[r²SCAN+rVV10] Si₂₈B₆P₄O₇₅ glass (a borophosphosilicate with Si, B and P in the atomic proportions 14:3:2), reaction P-O + H2S → P-SH + H-O of one molecule with one P-O bond, for cleavage of one typical 1.59 Å bond between the P under attack (bound to 4 O) and the departing O (bound to 1 P and 1 Si, bond angle 129°) (remark: this method missed its lab check on reaction energies; the glass is a bond-switching model): Gibbs energy of reaction Δ_rG (25 °C, all partial pressures 1 bar) = 1.20 eV, Gibbs energy of reaction Δ_rG (400 °C, all partial pressures 1 bar) = 1.79 eV, Gibbs energy of reaction Δ_rG (900 °C, all partial pressures 1 bar) = 2.52 eV